Computed values

Task: estimate the r2SCAN meta-GGA result for GeN8Zr5 (I-4).
Answer: computed bandgap 1.44 eV

Task: estimate the PET-OMAD-S (machine-learned potential) result for PdTiZr (P4/mmm).
Answer: Hill shear modulus 46.54 GPa, Hill Young's modulus E_H 124.7 GPa, elastic stiffness constant C11 184.2 GPa, elastic stiffness constant C12 97.71 GPa, elastic stiffness constant C13 115.8 GPa and elastic stiffness constant C33 145.7 GPa

Task: estimate the DFT (PBEsol) result for a neutral Ni monovacancy (next to 9 Co and 3 Ni) in Co13Ni3 (Amm2) (32-atom cell).
Answer: DOS near E_F (about ±0.4 eV) 1.006 states/eV per atom, DOS spin polarization near E_F -56.52 %, total spin moment m_s of the cell 45.43 μB and largest local spin magnetic moment μ_spin 1.718 μB

Q: What does revTPSS give for GeSb2Te4 (R-3m)?
A: The DOS near E_F (about ±0.4 eV) is 0.473 states/eV per atom.